1. HfTiGe (space group I4/mmm): SevenNet-l3i5 (machine-learned potential) (remark: without LO-TO splitting) maximum zone-center phonon frequency (no LO-TO splitting) 265 cm^-1
2. SrAu2Zn (space group R-3m): HSE06 (remark: without LO-TO splitting) maximum zone-center phonon frequency (no LO-TO splitting) 159 cm^-1
3. fluorite-type platinum dialuminide, under uniaxial strain of -3.6% in the [001] direction, other dimensions fixed: MEAM (force field) (remark: without LO-TO splitting) maximum zone-center phonon frequency (no LO-TO splitting) 452 cm^-1
4. Sr2Fe2OS2Cl2 (space group I4/mmm), -1% uniaxial strain along [001]: PBEsol (remark: without LO-TO splitting) maximum zone-center phonon frequency (no LO-TO splitting) 350 cm^-1